r2SCAN+rVV10//rev-vdW-DF2 predicts that H2 adsorbed on Ru(0001) precovered with 1.3 PhEt per nm² (1.59 nm² cell, PhEt: ethylbenzene) (remark: the same calculation in rev-vdW-DF2 missed its lab check on clean surfaces; it may split as it lands; the clean surface's cell may differ in width) has a change in E_ads with respect to the pristine surface (positive = less strongly bound) of 0.03 eV.